DFT results

Task: estimate the optB86b-vdW result for BeNH (P4/nmm, tetragonal).
Answer: magnetic moment per atom 0.00 μ_B/atom

Task: estimate the r²SCAN result for SbB3O6 (C2, monoclinic).
Answer: magnetic moment per atom 0.00 μ_B/atom

Task: estimate the r²SCAN+rVV10 result for KIn4Cl5 (potassium indium chloride) (I-4, tetragonal).
Answer: magnetic moment per atom 0.00 μ_B/atom

Q: What does optB86b-vdW give for YBrF (P4/nmm, tetragonal)?
A: The magnetic moment per atom is 0.00 μ_B/atom.